Relaxed structures from a DFT study of interstitial Cu in Al8SbAs7 (F-43m)

They can include metastable forms and reference structures, such as a clean host or a free molecule. Learned potentials proposed many of the starting structures, and made any amorphous part.

A periodic cell (Al32As28CuSb4, charge +1), relaxed in r2SCAN:
65
Lattice="0 11.485 0 -11.485 0 0 0 0 11.485" pbc="T T T"
As -2.887 2.878 0.014
Sb -5.74 5.715 0.016
As -0.004 5.742 0
As -8.604 8.587 0.018
As -2.884 8.619 0.005
As -5.752 11.475 0.004
Al -1.446 4.352 1.444
Al -10.075 7.175 1.439
Al -7.188 10.054 1.438
Al -4.364 1.429 1.452
Cu -1.473 1.396 1.487
Al -9.99 1.479 1.492
Al -7.254 4.231 1.502
Al -4.253 7.229 1.498
Al -1.506 9.987 1.502
As -5.756 2.873 2.892
As -0.014 2.884 2.889
As -8.623 5.747 2.862
As -2.894 5.736 2.891
As -5.774 8.59 2.863
As -0.008 8.62 2.88
As -8.636 11.466 2.88
As -2.925 11.467 2.922
Al -7.252 1.477 4.248
Al -1.5 7.229 4.249
Al -9.95 4.26 4.28
Al -4.33 4.308 4.327
Al -7.192 7.16 4.324
Al -4.301 9.905 4.301
Al -10.063 10.039 4.325
Al -1.454 1.43 4.361
Sb -0.018 5.717 5.739
As -8.627 8.6 5.744
Sb -5.75 11.476 5.746
As -0.007 11.474 5.749
As -8.614 2.847 5.762
As -2.895 2.873 5.753
As -5.755 5.738 5.753
As -2.864 8.588 5.772
Al -10.072 1.423 7.184
Al -4.253 1.477 7.248
Al -7.182 4.301 7.181
Al -9.999 7.209 7.233
Al -4.326 7.16 7.191
Al -7.243 9.967 7.239
Al -1.44 10.054 7.186
Al -1.505 4.231 7.251
As -8.61 0.006 8.607
As -5.763 2.848 8.613
As -11.484 2.867 8.626
As -8.62 5.724 8.618
As -2.865 5.746 8.621
As -5.747 8.6 8.624
As -0.02 8.589 8.603
As -2.884 11.465 8.631
Al -9.924 9.904 9.923
Al -1.495 1.478 9.984
Al -4.279 4.257 9.951
Al -7.234 7.208 9.996
Al -7.187 1.424 10.07
Al -10.06 4.308 10.057
Al -1.442 7.175 10.072
Al -4.328 10.039 10.06
Sb -11.428 11.418 11.423
As -8.631 2.867 11.481

A periodic cell (Al32As28CuSb4, charge -1), relaxed in r2SCAN:
65
Lattice="0 11.485 0 -11.485 0 0 0 0 11.485" pbc="T T T"
Sb -0.003 0.003 0
Sb -5.74 5.74 0.002
As -0.01 5.728 0.01
Al -4.32 1.429 1.417
Al -10.053 7.173 1.432
Al -7.186 10.04 1.426
Al -9.963 1.49 1.495
Al -7.273 4.249 1.489
Al -1.462 4.289 1.455
Al -4.252 7.27 1.492
Al -1.492 9.958 1.491
Cu -2.867 2.799 2.892
As -11.437 2.862 2.879
As -5.779 2.879 2.854
As -8.616 5.768 2.87
As -2.877 5.801 2.873
As -11.458 8.613 2.869
As -5.763 8.623 2.865
As -8.605 11.463 2.863
As -2.86 11.455 2.86
Al -7.257 1.5 4.239
Al -1.495 7.269 4.249
Al -4.243 9.973 4.241
Al -1.41 1.415 4.33
Al -9.962 4.246 4.25
Al -4.298 4.306 4.294
Al -7.177 7.181 4.31
Al -10.034 10.039 4.308
Sb -5.737 0.007 5.734
As -5.738 5.746 5.738
Sb -0.003 5.741 5.738
As -8.608 8.61 5.74
As -8.606 2.876 5.761
As -2.855 2.877 5.774
As -2.866 8.623 5.762
As -11.46 11.467 5.756
Al -10.036 1.429 7.184
Al -7.18 4.314 7.178
Al -9.99 7.232 7.234
Al -4.311 7.182 7.176
Al -7.231 9.991 7.23
Al -1.428 10.038 7.187
Al -4.242 1.499 7.252
Al -1.491 4.25 7.268
As -11.459 2.87 8.612
As -5.762 2.875 8.602
As -8.615 5.739 8.613
As -2.871 5.767 8.614
As -11.483 8.606 8.617
As -5.74 8.612 8.607
As -8.609 11.481 8.612
As -2.866 11.464 8.603
Al -7.181 1.43 10.039
Al -1.496 1.49 9.959
Al -4.254 4.247 9.959
Al -7.235 7.232 9.988
Al -9.993 9.989 9.992
Al -4.311 10.043 10.036
Al -10.053 4.306 10.05
Al -1.434 7.17 10.053
As -2.879 2.864 11.43
As -8.616 2.869 11.456
As -8.617 8.607 11.481
As -2.87 8.613 11.456
As -5.751 11.473 11.467

A periodic cell (Al32As28CuSb4, charge +1), relaxed in r2SCAN with forces of up to 0.11 eV/Å left:
65
Lattice="0 11.485 0 -11.485 0 0 0 0 11.485" pbc="T T T"
Sb -0.001 0.001 0.003
As -8.615 2.896 0.002
As -2.867 2.874 0.004
Sb -5.752 5.751 0.011
Al -4.325 1.459 1.434
Al -1.42 4.311 1.415
Al -10.036 7.187 1.379
Al -7.149 10.063 1.41
Al -9.991 1.505 1.482
Al -7.25 4.272 1.508
Al -4.239 7.237 1.486
Al -1.574 10.069 1.475
As -8.572 0.029 2.836
As -11.477 8.67 2.787
As -2.899 0.044 2.899
As -5.741 2.901 2.875
As -0.002 2.876 2.861
As -2.854 5.735 2.854
As -8.64 5.786 2.898
As -5.727 8.627 2.854
Al -1.511 7.227 4.242
Al -7.218 1.51 4.25
Al -1.424 1.453 4.316
Al -9.995 4.23 4.255
Al -4.301 4.325 4.308
Al -7.122 7.181 4.297
Al -4.251 9.992 4.257
Al -10.023 10.157 4.282
Cu -10.461 7.638 4.679
As -11.48 0.021 5.741
Sb -5.745 0 5.744
As -8.6 2.877 5.748
As -2.882 2.874 5.741
As -5.725 5.748 5.742
As -2.858 8.621 5.741
As -8.544 8.653 5.737
Sb -0.06 5.633 5.809
Al -10.057 1.454 7.17
Al -4.251 1.484 7.243
Al -7.155 4.31 7.168
Al -4.312 7.192 7.167
Al -1.419 10.058 7.166
Al -1.599 4.207 7.338
Al -9.98 7.221 7.257
Al -7.222 10.066 7.309
As -8.64 0.043 8.642
As -11.483 2.879 8.623
As -5.741 2.873 8.613
As -8.594 5.731 8.605
As -11.481 8.617 8.604
As -5.735 8.627 8.612
As -2.859 11.477 8.606
As -2.909 5.778 8.652
Al -1.498 1.489 9.995
Al -4.269 4.245 10.015
Al -10.05 4.321 10.05
Al -7.224 7.238 9.981
Al -9.998 9.991 9.994
Al -4.307 10.066 10.048
Al -7.173 1.457 10.067
Al -1.424 7.191 10.057
As -5.73 0.021 11.475
As -11.48 5.751 11.472
As -8.59 8.629 11.468
As -2.874 8.625 11.477

A periodic cell (Al32As28CuSb4, charge +1), relaxed in r2SCAN with forces of up to 0.20 eV/Å left:
65
Lattice="0 11.485 0 -11.485 0 0 0 0 11.485" pbc="T T T"
Sb -11.433 0.067 0.063
Al -4.353 1.43 1.408
Al -1.463 4.305 1.395
Al -10.091 7.168 1.409
Al -7.217 10.058 1.401
Al -9.928 1.596 1.524
Al -7.244 4.275 1.474
Al -4.277 7.242 1.479
Al -1.508 10.009 1.487
As -2.909 0.009 2.843
As -5.767 2.873 2.845
As -2.893 5.739 2.833
As -8.641 5.758 2.843
As -5.775 8.63 2.833
As -0.026 8.61 2.847
As -8.632 0.008 2.854
As -0.028 2.895 2.854
Al -7.255 1.501 4.239
Al -10.013 4.269 4.235
Al -1.522 7.228 4.22
Al -4.285 9.997 4.222
Al -1.455 1.429 4.271
Al -4.347 4.322 4.273
Al -7.195 7.179 4.272
Al -10.091 10.063 4.275
Sb -5.759 0.006 5.727
As -0.033 0.004 5.71
As -8.65 2.872 5.724
As -2.876 2.897 5.685
As -5.779 5.743 5.708
Sb -0.022 5.757 5.728
As -8.623 8.644 5.688
As -2.922 8.593 5.704
Al -10.089 1.431 7.146
Al -7.209 4.314 7.139
Al -4.355 7.163 7.143
Al -1.482 10.038 7.085
Al -4.302 1.574 7.156
Al -1.514 4.253 7.211
Al -9.957 7.229 7.163
Al -7.265 10.007 7.212
As -2.959 11.484 8.544
As -8.654 0.008 8.589
As -5.782 2.887 8.59
As -0.034 2.857 8.587
As -8.646 5.735 8.586
As -2.913 5.737 8.576
As -5.792 8.597 8.576
As -0.033 8.58 8.562
Cu -1.323 10.243 9.847
Al -7.202 1.429 10.019
Al -1.525 1.489 9.979
Al -4.28 4.249 9.972
Al -10.094 4.307 10.017
Al -1.468 7.125 10.017
Al -7.279 7.229 9.97
Al -10.011 9.999 9.981
Al -4.403 10.046 10.011
As -8.609 2.908 11.436
As -2.884 8.643 11.421
As -5.785 0.001 11.459
As -2.911 2.86 11.464
As -0.027 5.734 11.456
Sb -5.756 5.763 11.457
As -8.656 8.607 11.468

A periodic cell (Al32As28CuSb4, atomic moments summing to 0.3 μB), relaxed in r2SCAN:
65
Lattice="0 11.485 0 -11.485 0 0 0 0 11.485" pbc="T T T"
As -8.594 2.852 0.026
As -11.479 5.722 0.008
As -8.619 8.593 0.017
As -2.87 8.601 0.007
Sb -11.48 11.46 0.004
As -5.743 11.482 0.031
Al -1.438 4.28 1.409
Al -10.051 7.147 1.435
Al -7.178 10.032 1.441
Al -4.321 1.432 1.469
Al -9.986 1.462 1.499
Al -7.204 4.219 1.527
Al -4.256 7.207 1.478
Al -1.493 9.977 1.497
As -2.851 5.728 2.829
As -0.033 2.821 2.861
As -5.672 2.915 2.94
As -8.631 5.71 2.866
As -11.445 8.625 2.868
As -5.771 8.561 2.868
As -2.884 11.448 2.874
As -8.592 11.476 2.883
Al -7.198 1.493 4.247
Al -9.996 4.176 4.216
Al -1.457 7.224 4.187
Al -4.275 9.942 4.232
Al -1.44 1.366 4.321
Al -7.227 7.144 4.319
Al -10.03 10.056 4.329
Al -4.21 4.393 4.43
As -8.62 2.832 5.742
Sb -11.424 5.705 5.744
Sb -5.741 11.448 5.74
As -2.847 2.801 5.76
As -5.811 5.741 5.761
As -8.621 8.605 5.754
As -2.877 8.598 5.761
As -11.476 11.457 5.757
Cu -2.524 6.095 6.154
Al -10.045 1.399 7.185
Al -4.253 1.442 7.242
Al -7.212 4.283 7.177
Al -4.437 7.18 7.221
Al -7.25 9.989 7.248
Al -1.432 10.037 7.187
Al -1.46 4.15 7.267
Al -9.981 7.222 7.259
As -5.769 2.83 8.598
As -8.614 5.72 8.634
As -2.88 5.729 8.64
As -0.017 8.582 8.619
As -8.622 11.467 8.632
As -2.866 11.456 8.631
As -11.439 2.837 8.658
As -5.767 8.641 8.668
Al -1.491 1.463 10.005
Al -4.276 4.192 9.984
Al -7.246 7.213 10.016
Al -10 9.957 9.998
Al -7.182 1.404 10.073
Al -10.028 4.294 10.092
Al -1.435 7.152 10.08
Al -4.305 10.06 10.094
As -2.878 2.839 11.483
Sb -5.743 5.711 11.478

A periodic cell (Al32As28CuSb4, atomic moments summing to 0.3 μB), relaxed in r2SCAN:
65
Lattice="0 11.485 0 -11.485 0 0 0 0 11.485" pbc="T T T"
As -2.856 2.85 0.031
As -11.465 5.728 0.016
Sb -5.71 5.704 0.018
Sb -11.449 11.452 0.038
As -5.725 11.464 0.014
As -8.536 8.527 0.077
Al -1.411 4.294 1.446
Al -4.303 1.402 1.451
Al -9.95 1.495 1.502
Al -7.215 4.223 1.509
Al -10.04 7.12 1.474
Al -4.228 7.21 1.505
Al -7.13 10.032 1.466
Al -1.491 9.953 1.505
As -5.722 2.846 2.887
As -11.463 2.857 2.876
As -8.592 5.704 2.9
As -2.851 5.713 2.88
As -11.463 8.584 2.872
As -5.717 8.584 2.89
As -8.585 11.467 2.872
As -2.863 11.46 2.874
Al -1.42 1.408 4.287
Al -7.222 1.472 4.267
Al -9.971 4.211 4.28
Al -4.297 4.289 4.319
Al -7.154 7.144 4.323
Al -1.474 7.205 4.252
Al -10.038 10.033 4.288
Al -4.232 9.963 4.266
As -2.845 2.853 5.733
As -8.593 8.604 5.729
As -11.477 11.457 5.697
As -8.608 2.824 5.783
Sb -11.462 5.727 5.75
As -5.73 5.712 5.753
As -2.858 8.572 5.75
Sb -5.726 11.465 5.75
Al -1.43 10.033 7.148
Al -10.081 1.383 7.203
Al -4.238 1.485 7.231
Al -1.484 4.246 7.237
Al -7.161 4.283 7.187
Al -4.304 7.139 7.186
Al -9.959 7.22 7.232
Al -7.211 9.963 7.24
As -11.47 2.893 8.628
As -5.726 2.853 8.621
As -8.588 5.727 8.617
As -2.859 5.729 8.622
As -11.455 8.594 8.631
As -5.718 8.587 8.619
As -8.583 11.444 8.643
As -2.869 11.466 8.616
Cu -11.418 11.303 8.767
Al -1.483 1.49 10.006
Al -4.226 4.221 10.004
Al -7.187 7.188 10
Al -7.145 1.408 10.064
Al -10.036 4.316 10.061
Al -1.417 7.146 10.065
Al -9.884 9.886 10.091
Al -4.307 10.034 10.06
As -8.588 2.864 11.474
As -2.861 8.591 11.48

A periodic cell (Al32As28CuSb4, charge -1), relaxed in r2SCAN:
65
Lattice="0 11.485 0 -11.485 0 0 0 0 11.485" pbc="T T T"
Sb -11.482 0.014 0.023
As -2.866 2.869 0.046
Sb -5.758 5.738 0.033
As -8.605 8.622 0.05
As -2.834 8.578 0.014
As -5.69 11.437 0.038
As -8.568 2.844 0.117
Al -1.38 4.316 1.412
Al -10.056 7.122 1.415
Al -4.286 1.416 1.468
Al -4.229 7.218 1.513
Al -7.158 10.03 1.472
Al -1.476 9.97 1.511
Al -9.983 1.485 1.561
Al -7.225 4.242 1.583
As -5.704 2.854 2.905
As -0.013 2.871 2.899
As -2.835 5.72 2.869
As -8.615 5.756 2.914
As -11.463 8.575 2.867
As -5.725 8.597 2.897
As -8.594 11.453 2.895
As -2.86 11.464 2.892
Al -1.434 1.414 4.316
Al -7.233 1.486 4.258
Al -10.001 4.247 4.271
Al -4.276 4.291 4.311
Al -7.165 7.169 4.331
Al -1.48 7.219 4.263
Al -10.038 10.011 4.299
Al -4.246 9.982 4.279
As -2.87 2.85 5.735
As -8.616 2.857 5.74
As -5.709 5.734 5.742
As -8.601 8.607 5.738
As -0.006 11.434 5.723
Sb -0.005 5.735 5.793
As -2.864 8.596 5.759
Sb -5.743 11.479 5.772
Al -10.137 1.402 7.182
Al -7.172 4.371 7.208
Al -4.296 7.167 7.199
Al -1.438 10.027 7.192
Al -4.224 1.485 7.267
Al -1.553 4.239 7.26
Al -9.993 7.28 7.26
Al -7.232 9.957 7.265
Cu -8.346 2.562 8.364
As -0.08 2.845 8.598
As -8.584 5.839 8.616
As -2.879 5.758 8.649
As -5.704 8.608 8.633
As -0.017 8.62 8.641
As -2.862 11.45 8.626
As -8.604 11.451 8.637
As -5.707 2.857 8.652
Al -9.838 4.099 9.873
Al -1.53 1.489 10.009
Al -4.234 4.247 10.033
Al -7.228 7.282 10.023
Al -9.993 9.975 10.026
Al -1.382 7.123 10.092
Al -4.266 10.011 10.071
Al -7.153 1.408 10.169
As -11.371 5.638 11.407

A periodic cell (Al32As28CuSb4, charge -1), relaxed in r2SCAN with forces of up to 0.12 eV/Å left:
65
Lattice="0 11.485 0 -11.485 0 0 0 0 11.485" pbc="T T T"
As -5.764 0.017 0.021
As -2.822 2.831 0
As -8.624 2.896 0.022
Sb -5.684 5.683 -0.001
As -0.007 5.776 0.01
As -2.883 8.631 0.015
As -8.573 8.61 0.151
Al -10.022 1.416 1.42
Al -4.298 1.434 1.434
Al -1.425 4.303 1.427
Al -1.419 10.034 1.422
Al -7.229 4.246 1.506
Al -10.057 7.186 1.485
Al -4.239 7.229 1.495
Al -7.171 10.07 1.507
As -2.829 0.004 2.832
As -11.482 2.829 2.822
As -8.628 0.018 2.899
As -5.727 2.87 2.877
As -8.602 5.737 2.873
As -2.869 5.728 2.869
As -5.726 8.604 2.874
As -0.012 8.631 2.886
Al -9.97 4.197 4.194
Al -1.496 7.23 4.239
Al -4.203 9.97 4.204
Al -1.432 1.433 4.3
Al -7.23 1.494 4.253
Al -4.316 4.315 4.318
Al -7.179 7.178 4.299
Al -10.074 10.066 4.325
As -8.604 2.873 5.73
As -2.876 2.869 5.729
Sb -0.003 5.678 5.68
As -8.622 8.605 5.701
As -2.873 8.605 5.727
Sb -5.697 11.471 5.7
As -0.019 0.017 5.768
As -5.749 5.75 5.751
Al -10.073 1.496 7.18
Al -4.25 1.494 7.233
Al -1.506 4.245 7.232
Al -7.175 4.289 7.176
Al -10.142 7.227 7.229
Al -4.297 7.178 7.181
Al -1.505 10.069 7.174
Al -7.256 10.131 7.26
Cu -8.188 8.163 8.176
As -2.896 0.018 8.63
As -8.608 0.167 8.611
As -5.729 2.873 8.606
As -0.019 2.897 8.624
As -8.606 5.701 8.605
As -2.872 5.736 8.604
As -5.698 8.608 8.623
As -0.149 8.608 8.576
Al -9.649 9.654 9.652
Al -1.42 1.419 10.024
Al -4.194 4.199 9.972
Al -7.177 1.497 10.077
Al -10.068 4.32 10.069
Al -7.231 7.236 10.135
Al -1.484 7.185 10.059
Al -4.32 10.066 10.076
Sb -11.297 11.3 11.295

A periodic cell (Al32As28CuSb4, charge +1), relaxed in r2SCAN:
65
Lattice="0 11.485 0 -11.485 0 0 0 0 11.485" pbc="T T T"
As -8.611 2.843 0.007
As -2.879 2.835 0.012
As -0.005 5.715 0.014
As -8.635 8.58 0.007
As -2.878 8.598 0.014
As -5.755 11.466 0.017
Al -4.327 1.408 1.449
Al -1.449 4.287 1.428
Al -10.064 7.145 1.442
Al -7.197 10.023 1.423
Al -9.988 1.44 1.478
Al -7.228 4.212 1.503
Al -4.241 7.191 1.49
Al -1.494 9.968 1.505
As -0.047 2.795 2.83
As -5.787 8.54 2.835
As -5.731 2.854 2.893
As -8.619 5.716 2.868
As -2.868 5.71 2.886
As -11.46 8.612 2.879
As -8.609 11.454 2.877
As -2.875 11.462 2.874
Al -9.961 4.11 4.14
Al -1.475 7.224 4.213
Al -4.315 9.955 4.159
Al -1.449 1.396 4.327
Al -7.228 1.461 4.252
Al -4.305 4.293 4.334
Al -7.195 7.137 4.323
Al -10.044 10.042 4.326
As -8.623 2.833 5.745
Sb -11.371 5.666 5.684
As -8.61 8.596 5.742
As -2.91 8.659 5.75
Sb -5.729 11.436 5.736
As -0.001 11.468 5.748
As -2.866 2.854 5.753
As -5.762 5.714 5.753
Cu -1.985 6.674 6.693
Al -10.064 1.41 7.184
Al -4.243 1.454 7.23
Al -7.2 4.282 7.173
Al -9.965 7.213 7.244
Al -4.429 7.178 7.219
Al -7.248 9.978 7.245
Al -1.433 10.066 7.194
Al -1.469 4.192 7.258
As -11.465 2.849 8.646
As -5.792 2.799 8.579
As -8.616 5.707 8.627
As -0.035 8.559 8.591
As -8.635 11.462 8.615
As -2.88 11.462 8.633
As -2.919 5.714 8.693
As -5.77 8.627 8.666
Al -1.496 1.468 10.002
Al -4.322 4.122 9.996
Al -7.252 7.204 10.011
Al -10.003 9.937 9.972
Al -7.199 1.387 10.066
Al -10.047 4.289 10.08
Al -1.437 7.16 10.098
Al -4.311 10.046 10.085
Sb -5.734 5.702 11.475
Sb 0 11.435 11.47

A periodic cell (Al32As28CuSb4, charge +1), relaxed in r2SCAN with forces of up to 0.11 eV/Å left:
65
Lattice="0 11.485 0 -11.485 0 0 0 0 11.485" pbc="T T T"
Sb -0.083 11.433 0.085
Al -4.31 1.448 1.412
Al -1.438 4.337 1.422
Al -10.055 7.197 1.411
Al -7.172 10.071 1.422
Al -10.013 1.5 1.504
Al -7.239 4.259 1.486
Al -4.276 7.231 1.49
Al -1.59 9.904 1.552
As -5.743 2.879 2.848
As -8.623 5.758 2.842
As -8.612 0.012 2.856
As -2.888 0.018 2.867
As -0.017 2.895 2.859
As -2.879 5.753 2.861
As -5.755 8.629 2.859
As 0.001 8.608 2.875
Al -7.236 1.508 4.232
Al -9.997 4.269 4.226
Al -4.264 9.998 4.246
Al -1.433 1.442 4.295
Al -4.324 4.324 4.289
Al -7.181 7.178 4.283
Al -1.509 7.237 4.254
Al -10.06 10.074 4.292
Sb -5.75 0.016 5.733
As -0.001 0.017 5.725
As -8.598 2.911 5.715
As -2.892 2.871 5.708
Sb -11.483 5.75 5.736
As -5.741 5.765 5.717
As -8.634 8.609 5.704
As -2.875 8.633 5.738
Al -10.038 1.463 7.103
Al -4.252 1.502 7.227
Al -7.165 4.342 7.152
Al -1.55 4.282 7.179
Al -4.31 7.183 7.155
Al -10.004 7.257 7.228
Al -7.202 9.93 7.167
Al -1.435 10.073 7.156
As -8.556 0.014 8.548
As -2.864 0.014 8.601
As -11.479 2.925 8.581
As -5.734 2.906 8.587
As -8.602 5.773 8.586
As -2.872 5.766 8.603
As -5.728 8.619 8.604
As -0.007 8.648 8.601
Cu -10.142 1.279 9.88
Al -7.125 1.451 10.022
Al -1.504 1.506 9.994
Al -4.246 4.271 9.981
Al -10.052 4.385 10.031
Al -1.429 7.193 10.036
Al -7.238 7.26 9.982
Al -9.997 10.013 9.987
Al -4.315 10.078 10.036
As -8.636 2.87 11.434
As -5.739 0.015 11.475
As -2.868 2.898 11.479
Sb -5.76 5.746 11.469
As -0.007 5.771 11.476
As -8.611 8.645 11.476
As -2.907 8.6 11.455

A periodic cell (Al32As28CuSb4, charge +1), relaxed in r2SCAN with forces of up to 0.10 eV/Å left:
65
Lattice="0 11.485 0 -11.485 0 0 0 0 11.485" pbc="T T T"
Al -10.029 7.211 1.338
Al -4.305 1.44 1.402
Al -7.218 4.166 1.397
Al -1.423 4.326 1.411
Al -1.573 10.006 1.406
Al -7.156 10.076 1.402
Al -9.994 1.507 1.486
Al -4.237 7.241 1.487
As -8.591 0.019 2.838
As -2.87 0.014 2.844
As -5.731 2.875 2.844
As -8.536 5.755 2.792
As -5.726 8.644 2.837
As -11.475 8.692 2.81
As -11.482 2.9 2.854
As -2.844 5.754 2.856
Cu -10.353 6.844 3.938
Al -7.232 1.513 4.227
Al -9.981 4.251 4.239
Al -1.49 7.248 4.25
Al -4.233 10.002 4.229
Al -1.42 1.436 4.275
Al -4.314 4.332 4.272
Al -7.122 7.191 4.271
Al -10.041 10.117 4.277
As -0.001 0.02 5.721
As -2.917 2.835 5.68
As -8.6 2.894 5.732
As -5.732 5.751 5.718
As -8.644 8.589 5.667
As -2.855 8.633 5.735
Sb -5.761 11.472 5.714
Sb -0.076 5.67 5.853
Al -10.05 1.445 7.142
Al -4.303 7.181 7.143
Al -4.273 1.477 7.221
Al -7.161 4.325 7.156
Al -9.996 7.237 7.234
Al -7.258 9.973 7.198
Al -1.426 10.074 7.158
Al -1.617 4.13 7.278
As -8.616 0.006 8.567
As -2.869 0.005 8.592
As -11.48 2.862 8.6
As -5.746 2.88 8.592
As -8.602 5.747 8.589
As -2.886 5.751 8.599
As -5.74 8.616 8.569
As -0.003 8.632 8.59
Al -7.172 1.42 10.008
Al -1.5 1.492 9.986
Al -4.258 4.248 9.985
Al -10.06 4.33 10.016
Al -7.227 7.247 9.958
Al -1.42 7.173 10.015
Al -9.988 10.008 9.958
Al -4.325 10.062 10.009
As -8.644 2.846 11.415
As -2.899 8.591 11.417
As -8.583 8.652 11.444
As -5.732 0.015 11.45
As -2.862 2.887 11.476
As -11.482 5.754 11.458
Sb -5.747 5.76 11.478
Sb -11.477 11.483 11.477

A periodic cell (Al32As28CuSb4, atomic moments summing to 0.3 μB), relaxed in r2SCAN with forces of up to 0.17 eV/Å left:
65
Lattice="0 11.485 0 -11.485 0 0 0 0 11.485" pbc="T T T"
As -8.601 2.866 0.005
Sb -5.776 5.745 0.015
As -8.605 8.631 -0.001
As -2.872 8.626 0.005
Sb -11.484 11.483 0.008
Al -4.308 1.41 1.435
Al -1.495 4.387 1.359
Al -10.015 7.176 1.437
Al -7.2 10.089 1.43
Al -10.016 1.519 1.503
Al -7.235 4.223 1.528
Al -1.477 9.987 1.515
Al -4.309 7.293 1.58
As -0.047 2.926 2.83
As -8.63 0.023 2.872
As -2.861 0.004 2.878
As -5.716 2.862 2.887
As -8.603 5.747 2.885
As -2.888 5.769 2.903
As -11.46 8.606 2.88
As -5.796 8.671 2.908
Al -10.014 4.249 4.236
Al -7.241 1.498 4.256
Al -1.426 1.455 4.296
Al -4.307 4.315 4.336
Al -7.189 7.177 4.331
Al -1.486 7.246 4.269
Al -4.247 10.014 4.266
Al -10.051 10.066 4.315
As -11.484 0.022 5.729
Sb -5.748 0.008 5.749
As -8.627 2.882 5.734
As -2.863 2.873 5.746
As -5.745 5.754 5.745
As -8.615 8.627 5.744
As -2.869 8.627 5.75
Sb 0.001 5.744 5.752
Al -10.05 1.436 7.172
Al -4.253 1.496 7.233
Al -1.479 4.236 7.245
Al -7.193 4.322 7.154
Al -9.988 7.243 7.232
Al -4.308 7.178 7.168
Al -7.234 9.996 7.242
Al -1.438 10.082 7.155
As -8.612 0.011 8.614
As -2.871 0.002 8.607
As -11.462 2.87 8.629
As -5.779 2.868 8.588
As -8.605 5.753 8.606
As -2.866 5.75 8.608
As -5.725 8.62 8.613
As -11.475 8.653 8.587
Al -1.485 1.477 9.989
Al -4.277 4.2 9.973
Al -1.354 7.195 10.031
Al -7.235 7.255 9.981
Al -9.986 10.007 9.996
Al -7.181 1.427 10.058
Al -10.013 4.311 10.058
Al -4.31 10.066 10.055
Cu -3.087 5.987 11.33
As -5.747 0.003 11.482
As -2.882 2.836 11.474
As -11.419 5.757 11.476

A periodic cell (Al32As28CuSb4, atomic moments summing to 0.3 μB), relaxed in r2SCAN:
65
Lattice="0 11.485 0 -11.485 0 0 0 0 11.485" pbc="T T T"
As -8.578 2.842 0.014
As -2.853 2.842 -0.001
Sb -5.679 5.717 0.008
As -2.863 8.609 0.004
Sb -11.466 11.467 0.001
As -5.715 11.47 0.002
Cu -8.373 5.718 0.062
Al -4.267 1.39 1.433
Al -1.443 4.294 1.432
Al -10.05 7.137 1.412
Al -7.156 10.051 1.435
Al -9.982 1.47 1.504
Al -4.226 7.239 1.522
Al -1.465 9.969 1.5
Al -7.153 4.155 1.568
As -5.659 2.81 2.921
As 0 2.856 2.868
As -8.583 5.716 2.879
As -2.852 5.728 2.885
As -11.443 8.598 2.871
As -5.741 8.604 2.88
As -8.593 11.468 2.879
As -2.839 11.46 2.876
Al -1.462 7.223 4.248
Al -1.413 1.409 4.319
Al -7.214 1.457 4.269
Al -9.984 4.221 4.253
Al -4.265 4.297 4.341
Al -7.159 7.154 4.327
Al -10.032 10.041 4.321
Al -4.227 9.971 4.252
As -8.594 2.848 5.742
Sb -11.467 5.726 5.744
As -5.716 5.728 5.743
As -8.594 8.602 5.744
As -2.839 8.6 5.74
As -11.462 11.471 5.747
As -2.836 2.853 5.755
Sb -5.712 11.461 5.754
Al -10.032 1.412 7.178
Al -4.225 1.476 7.243
Al -1.46 4.227 7.249
Al -7.157 4.292 7.158
Al -9.982 7.225 7.233
Al -4.273 7.152 7.157
Al -7.216 9.975 7.236
Al -1.411 10.039 7.175
As -5.744 2.845 8.607
As -11.432 2.869 8.627
As -8.582 5.733 8.595
As -2.863 5.724 8.604
As -5.673 8.62 8.595
As 0 8.59 8.618
As -8.595 11.465 8.61
As -2.836 11.475 8.616
Al -7.173 7.26 9.947
Al -1.456 1.484 9.989
Al -4.226 4.203 9.969
Al -9.983 9.975 9.985
Al -7.159 1.396 10.058
Al -10.027 4.329 10.091
Al -1.458 7.16 10.053
Al -4.272 10.058 10.063
As -0.043 5.736 11.48
As -8.584 8.612 11.482

A periodic cell (Al32As28CuSb4, charge -1), relaxed in r2SCAN:
65
Lattice="0 11.485 0 -11.485 0 0 0 0 11.485" pbc="T T T"
As -8.625 8.598 0
As -0.054 5.684 0.055
Al -4.304 1.432 1.386
Al -10.07 7.153 1.425
Al -7.189 10.034 1.424
Al -9.944 1.49 1.486
Al -1.532 4.205 1.525
Al -7.253 4.257 1.479
Al -4.248 7.278 1.487
Al -1.481 9.967 1.479
As -11.404 2.85 2.884
As -5.759 2.888 2.854
As -8.603 5.77 2.86
As -2.889 5.816 2.885
As -11.453 8.619 2.862
As -5.759 8.625 2.862
As -8.598 11.463 2.862
As -2.85 11.462 2.852
Cu -2.996 2.753 3.024
Al -7.244 1.504 4.231
Al -9.942 4.247 4.244
Al -1.491 7.279 4.244
Al -4.234 9.978 4.231
Al -1.375 1.415 4.315
Al -4.328 4.367 4.322
Al -7.181 7.193 4.306
Al -10.032 10.043 4.307
Sb -5.729 0.01 5.724
Sb -11.476 5.746 5.722
As -8.609 8.615 5.742
As -8.597 2.873 5.758
As -2.854 2.885 5.754
As -5.765 5.768 5.765
As -2.864 8.625 5.758
As -11.459 11.462 5.762
Al -10.031 1.43 7.179
Al -4.236 1.502 7.238
Al -7.193 4.31 7.191
Al -1.48 4.258 7.247
Al -9.991 7.232 7.237
Al -4.308 7.193 7.18
Al -7.225 9.998 7.224
Al -1.427 10.031 7.19
As -11.455 2.876 8.6
As -5.758 2.872 8.594
As -8.627 5.737 8.626
As -2.861 5.769 8.6
As -5.742 8.617 8.609
As -0.001 8.596 8.626
As -8.606 11.482 8.608
As -2.865 11.464 8.594
Al -1.489 1.49 9.94
Al -4.247 4.248 9.939
Al -7.176 1.429 10.034
Al -7.238 7.233 9.989
Al -9.99 9.986 9.988
Al -4.309 10.047 10.035
Al -10.073 4.311 10.07
Al -1.427 7.15 10.07
As -2.884 2.853 11.396
Sb -11.479 0.01 11.476
As -8.604 2.875 11.451
Sb -5.726 5.744 11.475
As -2.863 8.619 11.451
As -5.754 11.469 11.466
